Calculated properties

Task: estimate the DFT-r2SCAN result for Ag1 Cd1 Zr1 [P63/mmc].
Answer: shear modulus G 38 GPa and Young's modulus of elasticity 102 GPa

Task: estimate the DFT-r2SCAN result for Ag1 Hf14 O32 Zr1 [P1].
Answer: shear modulus G 96 GPa and Young's modulus of elasticity 247 GPa

Task: estimate the r2SCAN+rVV10 result for Ba4 In2 Se5 Te2 [P4/mbm].
Answer: shear modulus G 18 GPa and Young's modulus of elasticity 46 GPa

Q: What does DFT-r2SCAN give for Co47Ga16Sn [Fmm2]?
A: The shear modulus G is 85 GPa and the Young's modulus of elasticity is 221 GPa.

Task: estimate the DFT-r2SCAN result for Mo2 O8 Zr1 [C2/c].
Answer: shear modulus G 46 GPa and Young's modulus of elasticity 120 GPa

Q: What does r2SCAN+rVV10 give for Ge1 Li1 Sb1 Se3 [P21/c]?
A: The shear modulus G is 22 GPa and the Young's modulus of elasticity is 51 GPa.

Task: estimate the r2SCAN+U result for LiScCr2O8 [I-4m2].
Answer: shear modulus G 31 GPa and Young's modulus of elasticity 84 GPa

Q: What does DFT-r2SCAN give for baddeleyite (ZrO2)?
A: The shear modulus G is 92 GPa and the Young's modulus of elasticity is 236 GPa.
Measurements on it find a shear modulus of 97 GPa (baddeleyite) and a Young's modulus of 240 GPa (monoclinic, ceramic).